Calculated properties

In₂Se (diindium selenide) [P3̄m1], Pb_In, 1 in 18; GGA-PBEsol; substitutional energy 0.26 eV
Sr₂MnTe₂F₂ [P4̄m2], Bi_Mn, 1 in 4; GGA-PBEsol; substitutional energy 1.38 eV
Ti₃SiO [Cmcm], N_O, 1 in 6; HSE (remark: doubtful: it includes the strain energy of another functional's geometry); substitutional energy 1.41 eV
β-NbPt₃, Cd_Nb (site 2 of 2), 1 in 8; GAM; substitutional energy 1.46 eV